{"compound": "4H-SiC", "space_group": "P63mc", "system": "O on C's site next to a vacancy of C, 4H polytype, charge -1, spin 1/2, on the hexagonal site of C and the quasi-cubic site of C, about Cs symmetry, nucleus: Si with 3 C at 1.90 to 1.97 Å and 1 Si at 2.42 Å, 2.42 Å from the atom with the most spin, mean of 2 alike", "method": "r2SCAN on HSE06 geometries", "net spin within the atom's Voronoi cell [electrons]": 0.114}
{"compound": "diamond cubic Si", "space_group": "Fd-3m", "system": "Ag on Si's site next to interstitial H, charge +1, spin 1/2, about C1 symmetry, nucleus: Si with 3 Si at 2.32 to 2.35 Å and 1 Ag at 2.52 Å, with the most spin", "method": "PBEsol on HSE06 geometries", "net spin within the atom's Voronoi cell [electrons]": 0.214}
{"compound": "alpha-quartz SiO2", "space_group": "P3221", "system": "P on Si's site next to interstitial F, charge +1, spin 1/2, about C1 symmetry, nucleus: Si with 4 O at 1.62 to 1.88 Å and 1 F at 1.64 Å, 1.88 Å from the atom with the most spin", "method": "DFT-HSE06", "remark": "HSE06, which gave the structure, may spread the hole too far", "net spin within the atom's Voronoi cell [electrons]": -0.011, "s-orbital spin population in the atom's PAW sphere [electrons]": -0.002, "l = 1 component of the spin population in the atom's PAW sphere [electrons]": -0.005, "d-orbital spin population in the atom's PAW sphere [electrons]": -0.004}
{"compound": "alpha-Al2O3", "space_group": "R-3c", "system": "Cl on O's site next to a vacancy of Al, charge -1, spin 1/2, about C1 symmetry, nucleus: Al with 6 O at 1.82 to 1.99 Å, 1.93 Å from the atom with the most spin", "method": "r2SCAN on HSE06 geometries", "net spin within the atom's Voronoi cell [electrons]": -0.006}
{"compound": "beta-Si3N4", "system": "H_i center, charge 0, spin 1/2, about C3h symmetry, nucleus: Si with 4 N at 1.73 to 1.74 Å, 3.06 Å from the atom with the most spin, mean of 6 alike", "method": "r2SCAN on HSE06 geometries", "remark": "this charge is never the stable one", "net spin within the atom's Voronoi cell [electrons]": 0.000}
{"compound": "tetragonal rutile SnO2", "system": "F_O–V_Sn pair, charge -2, spin 1/2, about C1 symmetry, nucleus: F with 2 Sn at 2.05 to 2.07 Å, part of the defect, 4.54 Å from the atom with the most spin", "method": "DFT-HSE06", "net spin within the atom's Voronoi cell [electrons]": 0.000}
{"compound": "GaAs", "system": "V_As–H_i pair, charge -1, spin 1/2, about C1 symmetry, nucleus: Ga with 4 As at 2.45 to 2.46 Å, 4.14 Å from the atom with the most spin", "method": "DFT-HSE06", "remark": "this charge is never the stable one", "net spin within the atom's Voronoi cell [electrons]": 0.029, "s-orbital spin population in the atom's PAW sphere [electrons]": 0.007, "l = 1 component of the spin population in the atom's PAW sphere [electrons]": 0.014, "d-orbital spin population in the atom's PAW sphere [electrons]": 0.004}
{"compound": "monoclinic HfO2", "space_group": "P21/c", "system": "interstitial F next to interstitial H, charge +1, spin 1/2, about C1 symmetry, nucleus: F with 2 O at 2.12 to 2.29 Å and 3 Hf at 2.22 to 2.48 Å, part of the defect, 2.12 Å from the atom with the most spin", "method": "r2SCAN on HSE06 geometries", "net spin within the atom's Voronoi cell [electrons]": 0.083}
{"compound": "bixbyite Y2O3", "system": "V_O–V_O pair, charge +1, spin 1/2, about C2 symmetry, nucleus: Y with 5 O at 2.21 to 2.29 Å, 4.15 Å from the atom with the most spin, mean of 2 alike", "method": "r2SCAN on HSE06 geometries", "net spin within the atom's Voronoi cell [electrons]": 0.077}
{"compound": "anatase TiO2", "space_group": "I4_1/amd, no. 141", "system": "Sn_Ti center, charge +1, spin 1/2, about C2v symmetry, nucleus: Sn with 6 O at 2.00 to 2.19 Å, part of the defect, 2.19 Å from the atom with the most spin", "method": "PBEsol on HSE06 geometries", "net spin within the atom's Voronoi cell [electrons]": -0.004}
{"compound": "sinoite (Si2N2O)", "system": "O_N center, charge -2, spin 1/2, about C1 symmetry, nucleus: Si with 2 O at 1.66 to 1.78 Å and 2 N at 1.80 to 1.82 Å, with the most spin", "method": "PBEsol on HSE06 geometries", "remark": "this charge is never the stable one", "net spin within the atom's Voronoi cell [electrons]": 0.257}
{"compound": "zinc-blende Si0.5Ge0.5", "system": "P_Ge–V_Si pair, an ordered alloy, charge -2, spin 1/2, about Cs symmetry, nucleus: Si with 4 Ge at 2.40 to 2.42 Å, 6.32 Å from the atom with the most spin, mean of 2 alike", "method": "PBEsol on HSE06 geometries", "net spin within the atom's Voronoi cell [electrons]": 0.015}